First-principles data

When the recoil ejection of N from the surface of adsorbate-free TiN(100) (kick 25° from the outward normal at a random open azimuth to the N atom, which has 5 N-Ti bonds to the surface and is outermost, 0.71 nm² cell at 0 K, one trajectory after a recoil of 11.89 eV) is calculated with r2SCAN molecular dynamics, the restoring force on N at 5.01 fs is 2.82 eV/Å, the restoring force on N at 9.64 fs is 3.58 eV/Å, the restoring force on N at 14.8 fs is 4.58 eV/Å, the restoring force on N at 21.84 fs is 3.27 eV/Å, the restoring force on N at 30.16 fs is 1.91 eV/Å and the restoring force on N at 41.08 fs is 1.00 eV/Å.
When the recoil ejection of N from the surface of bare β-Si3N4(10-10) (single trajectory, topmost N bonded to 2 Si atoms of the slab and given 10.2 eV of kinetic energy along the outward normal, 1.32 nm² supercell, T = 0 K) is calculated with r2SCAN molecular dynamics, the restoring force on N at 60.62 fs is 0.26 eV/Å.